hybrid DFT (HSE06) predicts that the (112̄0) surface plane of Ba₆IrPt [R3̄] (7.6 Å film) (remark: doubtful: it includes the strain energy of another functional's geometry) has a surface energy γ of 0.43 J/m².